{"compound": "β-Si3N4", "space_group": "P63/m", "system": "Au on Si's site, charge 0, spin 1/2, about C1 symmetry, nucleus: N with 2 Si at 1.68 to 1.70 Å and 1 Au at 1.95 Å, 3.27 Å from the atom with the most spin", "method": "DD-PBE0 on HSE06 geometries", "remark": "the ground state is unsure", "isotropic hyperfine parameter A_iso of ¹⁴N [MHz]": 5.03, "dipolar hyperfine coupling T of ¹⁴N (A∥ = A_iso + 2T) [MHz]": 5.09, "quadrupolar coupling constant C_Q for nitrogen-14 [MHz]": 3.09, "spin-up minus spin-down electron count in the atom's Voronoi cell [electrons]": 0.067}
{"compound": "wurtzite gallium mononitride", "space_group": "P6_3mc", "system": "Ga-site Pt, charge 0, spin 3/2, about C3v symmetry, nucleus: N with 3 Ga at 1.93 to 1.94 Å and 1 Pt at 2.10 Å, 2.1 Å from the atom with the most spin, mean of 4 alike", "method": "DD-PBE0 on HSE06 geometries", "isotropic hyperfine parameter A_iso of ¹⁴N [MHz]": 9.83, "dipolar hyperfine coupling T of ¹⁴N (A∥ = A_iso + 2T) [MHz]": 3.20, "quadrupolar coupling constant C_Q for nitrogen-14 [MHz]": 1.17, "spin-up minus spin-down electron count in the atom's Voronoi cell [electrons]": 0.291}